Task: estimate the ωB97X-D3(BJ) result for the gas-phase reaction Si(OCH3)3(CH2CH2CH3) + SiH3OH → Si(OCH3)2(OSiH3)(CH2CH2CH3) + CH3OH (second reactant: a molecular model of a lone silanol, in its smallest model; surface modeled: silica).
Answer: activation entropy at 298 K and 1 bar (from separated reactants, singlet path) -200.8 J/(mol K) and zero-point contribution to the activation enthalpy (from separated reactants, singlet path) 1.1 kJ/mol